DFT results

Zn3HgSe2Te2 (space group R3m, rhombohedral) / Stillinger-Weber (force field) / C44 23.40 GPa / Poisson's ratio (Hill) 0.332 / vL (polycrystal) 3.980 km s⁻¹ / transverse elastic wave velocity in the polycrystal 1.997 km s⁻¹ / θD from elastic constants 223.3 K